Task: estimate the r2SCAN with HSE06 band edges result for an indium antisite on the lanthanum site in orthorhombic lanthanum indate.
Answer: (+/0) donor level above the valence band 0.47 eV, (+/0) donor level below the conduction band 3.83 eV, (0/2-) transition level above the valence band 3.52 eV and (0/2-) transition level below the conduction band 0.78 eV

Task: estimate the r2SCAN with HSE06 band edges result for N on Se's site in Cu2GeSe3 (space group Cc) (site 4a at 0.38 0.08 0.13, in the growth that favours it most) (remark: further charges may be stable).
Answer: formation energy ΔEf with the Fermi level at the center of the bandgap 2.29 eV

Task: estimate the r2SCAN+rVV10 result for BiAs₂ (space group C2/m).
Answer: shortest As–As distance 2.43 Å and nearest-neighbour bond length d(Bi–As) 2.75 Å

Task: estimate the r2SCAN with HSE06 band edges result for Li on Mg's site in MgZn3Se4 (space group I-42m) (remark: further charges may be stable).
Answer: N_unpaired (q = 0) 1 and N_unpaired (q = -1) 0.00

Task: estimate the DFT-HSE06 result for the (010) surface plane of AlVO₃ (space group P1̄) (terminated by O over Al, from the bulk band edges).
Answer: electron affinity χ 3.88 eV

Q: What does DFT-HSE06 give for Fe on Ga's site next to O on N's site in wurtzite GaN (space group P63mc) (remark: shallow levels aren't counted)?
A: The most positive stable charge state is 1 e and the min. stable charge state is 0 e.

Q: What does DD-RSH-CAM give for O vacancy in corundum-type Mg4Ta2O9 (space group P-3c1) (site 6f at 0.29 0 0.25) (remark: further charges may be stable)?
A: The no-phonon line energy for hole trapping by the defect in charge state +1 is 4.61 eV, the structural relaxation energy after a defect of charge +1 captures a hole is 1.54 eV, the average vibrational quantum for hole capture by a center of charge +1 is 61 meV, the lower bound on the Huang–Rhys factor S for hole capture in charge state +1 is 25.4, the crossing-point barrier for nonradiative multiphonon hole capture by the center in charge state +1 is 1.54 eV and the emission peak energy for radiative hole capture in charge state +1 is 3.08 eV.

Q: What does DFT-r2SCAN give for TlMo₆O₁₇ (space group P3̄m1)?
A: The total magnetic moment per atom is 0.00 μ_B/atom.

Task: estimate the DFT-r2SCAN result for the (110) surface plane of rock salt titanium mononitride (terminated by half a layer of TiN over TiN).
Answer: vacuum work function 2.82 eV
Experimentally, TiN (Fm-3m) has a work function of 3.74 eV (approximate value).

Q: What does DFT-HSE06 give for a vanadium dopant on a gallium site in indium gallium zinc oxide (space group R3m)?
A: The (2+/+) double donor level above the valence band is 1.11 eV, the (2+/+) double donor level below the conduction band is 1.92 eV, the (+/0) donor level above the valence band is 2.26 eV and the (+/0) donor level below the conduction band is 0.77 eV.

Task: estimate the r2SCAN with HSE06 band edges result for Y vacancy in Sr2YSbO6 (space group P21/c).
Answer: full width at half maximum of the emission band at 300 K for electron capture at charge -2 0.71 eV

Q: What does DFT-r2SCAN give for an isolated Cr solute atom in aluminum (space group Fm3̄m) (remark: it replaces Al)?
A: The solution energy relative to the elemental solute is -0.38 eV, the solution energy at the solubility limit is 0.42 eV, the solute-induced volume change is -3.2 Å³ per solute atom and the μ_solute is 3.0 Bohr magnetons.

Q: What does DFT-r2SCAN give for the (001) surface plane of ordered Cd₀.₅Zn₀.₅S (space group P4̄m2) (terminated by half a layer of Zn over S)?
A: The γ_surf is 0.66 J/m^2.

Task: estimate the r2SCAN+U result for the (011̄) surface plane of CaFe₂(P₂O₇)₂ (space group P1̄) (terminated by 2 O over O, from the bulk band edges).
Answer: ionization potential (IP) 8.30 eV

Q: What does r2SCAN+U give for Ba3NiRu2O9 (space group P63/mmc)?
A: The energy above hull (E_hull) is 0.0 meV per atom and the ρ is 6.68 g cm⁻³.

Q: What does DFT-r2SCAN give for the (0001) surface plane of Hf₂Ti₃N₄ (space group P3̄m1) (terminated by Ti over N and Hf)?
A: The surface relaxation Δz of the outer Ti atoms (relative to the slab center, outward positive) is -0.07 Å.